Computed values

## tetragonal KBiZr2O6 (#123)
PBE results
remark: doubtful: it includes the strain energy of another functional's geometry
formation energy: -2.51 eV per atom

## hexagonal ordered FeGe0.5Si0.5 (#187)
MACE-MPA-0 (machine-learned potential) results
B_0: 155 GPa